| formula | symmetry | case | theory | remark | result | measured |
|---|---|---|---|---|---|---|
| NiTh4N4 (110) | No. 129 | no spin | r2SCAN meta-GGA | - | workfunction 1.98 eV | - |
| Pt3HgCd2 | No. 63 | - | r2SCAN meta-GGA | - | magnetic moment 0.00 μ_B/atom | - |
| Fe5Co4Sn (0001) | No. 166 | - | r2SCAN meta-GGA | - | workfunction 4.53 eV | - |
| rock-salt AgCl | Fm-3m | - | r2SCAN+rVV10 | - | D_calc 5.72 g/cm3; atomisation energy per atom 2.91 eV per atom | density = 5.56 g/cm³ (face centered cubic), cohesive energy = 533.3 kJ/mol (enthalpy of atomisation at 298.15 K) |
| SrInGaO4 | No. 13 | - | r2SCAN meta-GGA | - | magnetic moment 0.00 μ_B/atom | - |
| Mg4SiN4 | No. 61 | - | r2SCAN meta-GGA | - | volume per atom 11.5 A^3/atom | - |
| Ca3ScAlSb4 | No. 161 | - | r2SCAN meta-GGA | - | D_calc 4.27 g/cm3; decomposition energy (negative if stable) 103 meV/atom; atomisation energy per atom 3.61 eV per atom | - |
| Ni4Co3V9B18N18Cl32 | No. 156 | - | r2SCAN+rVV10 | the magnetic order is undecided | maximum local magnetic moment 2.62 Bohr magnetons; spontaneous magnetization 0.08 T; ferromagnetic stabilization energy relative to the lowest competing magnetic order -29 meV per magnetic atom | - |